Calculated properties

Crystal & Symmetry & Case & Method & E_vac − E_VBM [eV] \\
\hline
Ti2O(PO4)2(100) surface & P-1, triclinic & outermost layer O, subsurface O, from the bulk band edges & hybrid DFT (HSE06) & 10.0 \\
Ba2Zn3As2O2(103) surface & I4/mmm, tetragonal & outermost layer half a layer of ZnO, subsurface BaZn, from the bulk band edges & hybrid DFT (HSE06) & 3.5 \\
ZrNb3O6(10-11) surface & R-3, rhombohedral & outermost layer O, subsurface O and ZrNb, from the bulk band edges & hybrid DFT (HSE06) & 4.6 \\
CaV2O4(010) surface & P2_1/c, monoclinic & outermost layer O, subsurface O and Ca, from the bulk band edges & r2SCAN+U & 4.4 \\